crystal  space group  system  theory  remark  result  observed
Zn4GeSiO8  I-4  -  PBEsol  doubtful  hole mass (harmonic mean over directions) 2.888 m_e  -
Rb2MnTe2  Ibam  at 4 GPa  PBEsol  -  hole mass (harmonic mean over directions) 0.637 m_e; largest spin moment on one atom 4.002 μB  -
PbSnBr4  P4/nmm  -  LDA  -  hole mass (harmonic mean over directions) 1.068 m_e  -
lithium peroxide  P-62m  -  r2SCAN  -  hole mass (harmonic mean over directions) 1.463 m_e  -
HfTi3O8  C2/m  +1.6% strain along [001], no Poisson relaxation  PBE  -  hole mass (harmonic mean over directions) 3.702 m_e; energy relative to the unstrained cell 2.293 meV/atom; uniaxial stress, positive in tension 4.070 GPa  -
InGaN2  P3m1  ε_biax = -1% in the (10-10) plane  PBEsol  -  hole mass (harmonic mean over directions) 0.154 m_e; energy relative to the unstrained cell 2.574 meV/atom; mean in-plane stress, positive in tension -2.970 GPa  -
scheelite-type hafnium germanate  -  at p = 10 GPa  r2SCAN  doubtful  hole mass (harmonic mean over directions) 1.397 m_e  -
Ge2SiN4  P21/m  -  LDA  -  hole mass (harmonic mean over directions) 1.447 m_e  -
Mo4SeTe7  Pm  ε_biax = -2.4% in the (001) plane  SCAN  doubtful  hole mass (harmonic mean over directions) 0.770 m_e  -
LaBiIn2O6  P-3m1  -2.4% (0001) biaxial strain, out-of-plane dimension fixed  PBEsol  -  hole mass (harmonic mean over directions) 1.836 m_e; energy relative to the unstrained cell 19.54 meV/atom; mean in-plane stress, positive in tension -8.798 GPa  -
SnGeS2  Pmn21  -  LDA  -  hole mass (harmonic mean over directions) 0.310 m_e  -
NaBiO2  C2/c  -  PBE  -  hole mass (harmonic mean over directions) 0.670 m_e  -
magnesium oxide  Fm-3m  -  PBE  -  hole mass (harmonic mean over directions) 0.853 m_e  -
GeSiO4  Pmn21  -  r2SCAN  -  hole mass (harmonic mean over directions) 1.287 m_e  -
WMo3S3Te5  Pm  -  rev-vdW-DF2  -  hole mass (harmonic mean over directions) 2.121 m_e  -
gallium selenide  C2/m  -  TASK  -  hole mass (harmonic mean over directions) 0.341 m_e  GaSe (phase not stated): hole mass 0.5 m_e (density-of-states, approximate value, p-type, Hall constant)
K3Cu3As2  R-3m  ε_biax = -3% in the (0001) plane  LDA  -  hole mass (harmonic mean over directions) 0.444 m_e; energy relative to the unstrained cell 8.021 meV/atom; mean in-plane stress, positive in tension -2.040 GPa  -
TlAlF4  I4/mcm  +0.75% biaxial strain in the (110) plane  PBEsol  doubtful  hole mass (harmonic mean over directions) 1.291 m_e  -
Cu2InAlO4  C2/m  +0.8% uniaxial strain along [010]  LDA  doubtful  hole mass (harmonic mean over directions) 2.734 m_e  -
InAlPAs  Pmm2  +2% uniaxial deformation along [100]  MS2  -  hole mass (harmonic mean over directions) 0.228 m_e  -
antifluorite potassium telluride  -  -  PBEsol  doubtful  hole mass (harmonic mean over directions) 2.436 m_e  -
NaLi2Bi3S6  C2/m  ε_biax = -1.5% in the (010) plane  PBE  doubtful  hole mass (harmonic mean over directions) 0.687 m_e  -
willemite-II silicon nitride  -  ε_biax = +0.5% in the (111) plane  GFN1-xTB (tight binding)  doubtful  hole mass (harmonic mean over directions) 2.250 m_e  -
YNbO4  Pmn21  -  PBE+rVV10L  doubtful  hole mass (harmonic mean over directions) 3.247 m_e  -
Na2Zn2O3  P21/c  -  mBJ  -  hole mass (harmonic mean over directions) 1.273 m_e  -
MgAl2SiO6  P-3m1  -  PBE+D3(BJ)  -  hole mass (harmonic mean over directions) 1.260 m_e  -
B3NP2  Imm2  -  GLLB-SC  -  hole mass (harmonic mean over directions) 0.294 m_e  -
YAlGa2N4  R3m  -  optB88-vdW  -  hole mass (harmonic mean over directions) 0.670 m_e  -
AlB5N6  P-62m  at p = 1 GPa  PBE+D3(BJ)  -  hole mass (harmonic mean over directions) 0.892 m_e  -
NaLiGa2Se4  C2221  -  BLYP  -  hole mass (harmonic mean over directions) 0.622 m_e  -
hexagonal boron nitride  -  +3% (0001) biaxial strain, out-of-plane dimension fixed  LDA  doubtful  hole mass (harmonic mean over directions) 0.925 m_e  -
PbAl2HfO6  P4/mmm  at 4 GPa  PBEsol  doubtful  hole mass (harmonic mean over directions) 0.455 m_e  -